DFT results

At the MACE-MPA-0 (machine-learned potential) level, Ba2GaNbO6 (Fm-3m) (remark: without LO-TO splitting) shows a top zone-centre optical mode of 732 cm⁻¹.
At the r²SCAN0 level, tetragonal perovskite strontium hafnium oxide (uniaxial [110] strain of +0.75%) shows a calculated band gap of 6.75 eV. When unstrained SrHfO3 (cubic perovskite, Pm-3m) is measured, the band gap is 6.1 eV.
According to hybrid DFT (HSE06), orthorhombic Mg4SSe2Te (#40) has a ΔHf of -1.32 eV/atom.
According to PBEsol+DMFT, orthorhombic YCoAlGa (#36) has a long-time d-shell moment in the paramagnet (maximum over sites) of 0.159 μB, a largest instantaneous d-electron local moment of 1.386 μB and a quasiparticle mass renormalization of 1.179.